DFT results

According to r2SCAN+rVV10, KLiUSe3 in P2_1/m, No. 11 has an occupied Se 4p band centre relative to EF of -2.73 eV.
At the r²SCAN level, HfCuGe in Pnma, No. 62 shows an intraband plasma frequency of 3.27 eV, a Fermi velocity vF (rms) of 4.02 ×10⁵ m/s, a ρ·λ of 19.3 ×10⁻¹⁶ Ω m², a lowest Drude plasma frequency of 2.90 eV, a largest principal plasma frequency of 3.85 eV and a ρ × λ (best axis) of 14.2 ×10⁻¹⁶ Ω m².